Simulation summary

## Mg3B2O6 (space group R-3c, No. 167)
GW (G0W0@r²SCAN) results
calculated band-gap energy: 7.48 eV